Simulation summary

We ran DFT-LDA on V2CP MAX phase and found that its average volume per atom is 10.6 Å^3/atom.
When RhRu (Pm-3m, no. 221) is calculated with optB88-vdW, the average volume per atom is 14.5 Å^3/atom.
We ran DFT-LDA on Cd4Zn3S6Se (R3m, no. 160) and found that its average volume per atom is 22.3 Å^3/atom.
When InGa2Al3N6 (P3m1) is calculated with GGA-PBEsol, the average volume per atom is 11.6 Å^3/atom.